DFT results

Calculations on Ba2PbS2SrTe2 [P2/m, No. 10] with M11 yield a computed band gap of 7.06 eV. Calculations on Ge2SiSnTe8 [P-4, No. 81] with HISS (remark: doubtful: it relaxed to a cell whose proportions differ from the given one's by over 8%) yield a computed band gap of 1.47 eV.